DFT results

compound, space group, case, method, remark, formation energy [eV/atom], experiment
SrCa5V4O14, "Amm2, No. 38", -, r²SCAN, -, -3.02, -
Mg2SiGeO6, Cm, -, r²SCAN, -, -2.49, -
Zr8In4Al3Ga, I4/mmm, -, PBEsol, -, -0.45, -
InGa5Te3Se3, "Cm, No. 8", "two-dimensional structure, 1 layer", MS-PBEl, doubtful: it includes the strain energy of another functional's geometry, -0.44, -
RuCu2Al6, "P-3m1, No. 164", -, PET-MAD-S 1.6 (machine-learned potential), -, -0.27, -
RbLiZnO2, C2/m, -, r²SCAN, -, -1.68, -
NaSrLaF6, "P3, No. 143", -, PBEsol+D3, doubtful: it includes the strain energy of another functional's geometry, -4.13, -
InAuZrTe3, "Cmcm, No. 63", -, SG4, doubtful: it includes the strain energy of another functional's geometry, -0.47, -
kotulskite (PdTe), P63/mmc, -, SOGGA, -, -0.39, formation enthalpy -9 kcal/mol (298 K)
BaPtTeO6, "P312, No. 149", -, r2SCAN+rVV10, -, -1.60, -
Ir3Si, "I4/mcm, No. 140", -, r²SCAN, -, -0.39, formation enthalpy -36.7 kcal/mol (298 K)
Sc4Cu5Ag, "Amm2, No. 38", -, PBEsol, -, -0.24, -